DFT results

Calculations on a single adatom of Ru on the Cu(111) substrate capped with one pseudomorphic Zn layer with transition-state theory on RPBE with r2SCAN+rVV10's prefactor (remark: not checked against measurements; the adatom is only metastable, as it can enter the surface; the adatom is metastable, as it's lower once it enters or rearranges the surface; functionals disagree on its spin; the added element's arrangement is assumed; the prefactor is assumed, and may be tenfold off) yield a Γex per path for adatom exchange with a surface atom at 25 °C of 0.0024 s⁻¹, a Γex per path for adatom exchange with a surface atom at 100 °C of 2.6 s⁻¹, a Γex per path for adatom exchange with a surface atom at 250 °C of 7700 s⁻¹ and a Γex per path for adatom exchange with a surface atom at 400 °C of 640000 s⁻¹. Calculations on the elementary step SiCl4* → SiCl3* + Cl* on NiSi(111) (Ni/Si termination, PF3 precoverage 2.6 nm⁻²) (supercell area of 1.16 nm²) with RPBE//rev-vdW-DF2 yield a transition-state energy referenced to the vapor-phase reactant of 1.81 eV and a ΔEa,app (covered − clean), with gas-phase reference states of 0.76 eV.